{"formula": "surface Al(CH₃)₃ splitting into Al(CH₃)₂ and CH₃, all adsorbed, on Al/Ni-terminated NiAl(110) precovered with 7.5 CH₃ per nm²", "case": "0.94 nm² cell", "xc": "RPBE//rev-vdW-DF2", "remark": "the layer rearranges into a higher form than its reference, and a lower one may exist; an adsorbed state may be short-lived; the layer rearranges into a lower form than its reference; the layer has a lower arrangement that the search missed; the barrier may be too high, as the path starts above the reactants' lowest state; the saddle has no imaginary mode on a rigid slab", "reverse activation barrier from the separately adsorbed products [eV]": 0.98}